DFT results

Within PET-OMAD-S (machine-learned potential), the (100) surface plane of IrSn$_{4}$ (P4/nbm) (d$_{slab}$ = 9.5 Å) is found to have a surface formation energy of 1.02 J/m2.